α-strontium uranate
functional: HISS+SOC
remark: doubtful
hole conductivity effective mass (directional harmonic mean): 2.073 mₑ

α-tin selenide (space group Pnma)
functional: rev-vdW-DF2
hole conductivity effective mass (directional harmonic mean): 0.266 mₑ
experiment: hole mass = 0.15 m_e (orthorhombic, density-of-states)

CaBiSe2Br (space group C2/m)
functional: r2SCAN
hole conductivity effective mass (directional harmonic mean): 1.775 mₑ

molybdenum ditelluride (MoTe2) (space group P-6m2), 2D slab, 1 ML
functional: rVV10
hole conductivity effective mass (directional harmonic mean): 0.711 mₑ

BiScO4 (space group P2/c)
functional: PBEsol
remark: doubtful
hole conductivity effective mass (directional harmonic mean): 2.211 mₑ

PbAtI (space group Cm)
functional: r²SCAN+rVV10
hole conductivity effective mass (directional harmonic mean): 0.698 mₑ
Voigt–Reuss–Hill shear modulus: 6.92 GPa
VRH-averaged elastic modulus E: 17.93 GPa
PbAt2–PbI2 mixing energy (P63mc endmembers as reference): 0.381 meV/atom
Poisson's ratio (Hill): 0.296

ScYN2 (space group Pmmm)
functional: r2SCAN
hole conductivity effective mass (directional harmonic mean): 0.367 mₑ
Voigt–Reuss–Hill shear modulus: 140.8 GPa
VRH-averaged elastic modulus E: 337.7 GPa
Poisson's ratio (Hill): 0.200
longitudinal wave speed c_L in a polycrystal: 8.547 km s⁻¹
S-wave velocity of the polycrystalline material: 5.237 km s⁻¹

AlInSrTe4 (space group P4/nbm)
functional: PBEsol
hole conductivity effective mass (directional harmonic mean): 0.542 mₑ